Calculated properties

vdW-DF-C09 predicts that Mn2Rh3Bi in P-3m1, trigonal has a formation energy from the elements of 0.01 eV atom⁻¹.
PBEsol predicts that Y5FeAg4 in P4/mmm, tetragonal has a calculated electronic band gap of 0.00 eV.